Calculated properties

* (101)-oriented alpha-cristobalite SiO₂ with a silanol number of 4.9 OH/nm2 (all single silanols), reaction O-SiHCl2* + OH → O-SiCl2* + H2O (hydrogen abstraction by a radical; following O-H* + SiHCl3 → O-SiHCl2* + HCl; the grafted Si is bonded to one O of the surface), lateral cell size 1.63 nm²: r2SCAN+rVV10 (remark: the saddle covers only a later part of the step; charges from the smooth valence density) transition-state Bader charge of the reacting silicon atom 2.79 e, transition-state Bader charge of the reacting hydrogen atom 0.07 e, transition-state Bader charge of the reacting oxygen atom -1.21 e